Calculated properties

PBEsol gives intermetallic MgRh2In in #123 a density of states within about 0.4 eV of the Fermi level of 0.366 states/eV per atom.
r2SCAN gives the (100) facet of intermetallic WAg in #67 (film thickness 9.4 Å) a work function of 4.06 eV.
AM05 gives a neutral Si vacancy (site 2 of 2) in ordered Sn0.6Si0.4 in #74 (simulation box of 30 atoms) a density of states within about 0.4 eV of the Fermi level of 0.284 states/eV per atom.
GLLB-SC gives W2S3Te in C2/m a calculated smallest direct gap of 1.667 eV.
PBEsol predicts that the bismuth selenide Bi5Se8 in #216 has a volume of 32.8 Å³ per atom.
PBEsol gives LaBiO3 in Pnma a formation energy of -2.32 eV per atom.
r²SCAN+rVV10 predicts that a Co atom occupying a Rh lattice site in rhodium platinum germanide RhPtGe in #216 (1 out of 8) has a density of states within about 0.4 eV of the Fermi level of 0.368 states/eV per atom.
HSE06 gives the (110) facet of half-Heusler TaCoSn (film thickness 8.3 Å) an electron affinity of 4.17 eV.
r²SCAN+SOC gives the (010) facet of barium lanthanum sulfide Ba3LaS4 in #13 (film thickness 8.7 Å) a work function of 1.39 eV.
r2SCAN gives the (010) facet of iridium nickel germanide IrNiGe2 in #26 (film thickness 11.9 Å) a density of states within about 0.2 eV of the Fermi level of 0.316 states/eV per atom.
HSE06 gives the (100) facet of silver tin antimonide AgSn5Sb4 in #139 (film thickness 12.0 Å) (remark: doubtful) a work function of 4.55 eV.
rMS-RPBEl predicts that a Li atom occupying a Mo lattice site in γ-molybdenum monocarbide in #187 (1 out of 18) (remark: doubtful: it includes the strain energy of another functional's geometry) has a substitution energy of 3.89 eV.